## Ga4Mn (Im-3m, no. 229), -1% biaxial strain in the (110) plane
DFT (r2SCAN) results
remark: not the ground state
magnetic moment per atom: 0.17 μB per atom

## Mn2CoPt (P4/mmm)
DFT (LDA) results
magnetic moment per atom: 2.14 μB per atom

## Sr4BaS5 (I4/mmm)
DFT (LDA) results
direction-averaged hole mass mh (harmonic mean): 0.490 m₀

## V5S4Se6 (P3m1, no. 156)
r2SCAN+D3(BJ) results
average volume per atom: 18.6 Å³/atom

## WTa3As4 (P-1, no. 2)
DFT (r2SCAN) results
average volume per atom: 17.5 Å³/atom

## C4H9N5 (C2/c), -1.5% biaxial strain in the (001) plane, other dimensions held
B3PW91 results
calculated min. direct gap: 7.270 eV

## B5PAs3Sb (R3m, no. 160), +1% biaxial strain in the (0001) plane
DFT (r2SCAN) results
direction-averaged hole mass mh (harmonic mean): 0.271 m₀
total energy per atom referenced to zero strain: 2.999 meV per atom
average in-plane stress (tensile positive): 3.409 GPa

## NiCoMn5 (R3m, no. 160), +2% biaxial strain in the (0001) plane
MEAM (force field) results
total energy per atom referenced to zero strain: 7.502 meV per atom
average in-plane stress (tensile positive): 4.725 GPa

## Al5Cu2AgNi2 (C2/m, no. 12)
DFT-PBEsol results
average DOS within approximately ±0.2 eV of the Fermi level: 0.282 states/eV per atom

## calcium orthotellurate (R-3, no. 148)
hybrid DFT (HSE06) results
effective mass of electrons: 0.48 m₀

## CrOsCo4Al2 (R-3m)
DFT-PBEsol results
average DOS within approximately ±0.2 eV of the Fermi level: 0.695 states/eV per atom
spin polarisation near the Fermi level: 55.73 %
largest single-site spin moment (m_max): 1.871 Bohr magnetons

## TiMo3Se6Te2 (Imm2)
rev-vdW-DF2 results
average DOS within approximately ±0.4 eV of the Fermi level: 0.490 states/eV per atom

## IrRe3 (Pm-3m, no. 221), +2% biaxial strain in the (001) plane
DFT-PBEsol results
average DOS within approximately ±0.2 eV of the Fermi level: 0.758 states/eV per atom
average Fermi velocity: 5.338 10⁵ m/s
average in-plane stress (tensile positive): 10.75 GPa

## Zr2HfCr2S8 (C2/m, no. 12)
PBEsol+DMFT results
largest long-lived d-shell local moment in the paramagnetic state: 3.188 Bohr magnetons
largest instantaneous d-shell magnetic moment: 3.428 Bohr magnetons

## Ga2ZnCu (Cmcm, no. 63)
DFT (r2SCAN) results
average volume per atom: 15.3 Å³/atom

## Al6NiTi (C2, no. 5), -1.6% uniaxial strain along [100]
r2SCAN+rVV10 results
average volume per atom: 14.6 Å³/atom